Computed values

When the (100) surface of Sc2CO (space group I41/amd) is calculated with r2SCAN meta-GGA, the specific surface energy is 1.31 J/m^2.

We ran DFT (PBE) on Ru2ThSi2(001) (space group I4/mmm) and found that its specific surface energy is 1.56 J/m^2.

We ran r2SCAN meta-GGA on the (100) surface of Mg4P6N12S (space group I-43m) (another cut) (remark: may be polar) and found that its specific surface energy is 2.30 J/m^2.

When D023-Ga3Zr(001) is calculated with r2SCAN meta-GGA, the specific surface energy is 1.28 J/m^2.

When ZnCu2Zr(331) (space group Fm-3m) is calculated with r2SCAN meta-GGA, the specific surface energy is 1.95 J/m^2.

When PtTa(110) (space group Cmcm) is calculated with DFT (PBE), the specific surface energy is 2.05 J/m^2.

When AcSBr(10-10) (space group P6_3mc) is calculated with r2SCAN+rVV10 (remark: perhaps lowered by a distortion), the specific surface energy is 0.44 J/m^2.

We ran r2SCAN+rVV10 on CaC2-type ytterbium dicarbide(110) and found that its specific surface energy is 0.87 J/m^2.

When Ru3CaB2(10-10) (space group P6/mmm) is calculated with r2SCAN meta-GGA, the specific surface energy is 2.07 J/m^2.

When TiHfSe(001) (space group P4/nmm) is calculated with r2SCAN+rVV10, the specific surface energy is 0.31 J/m^2.

We ran DFT (PBE) on the (10-10) surface of NaBaPt (space group P63/mmc) and found that its specific surface energy is 0.19 J/m^2.

We ran r2SCAN+D4 on nitrosyl fluoride(0001) (space group R-3m) (remark: perhaps lowered by a distortion) and found that its specific surface energy is 0.06 J/m^2.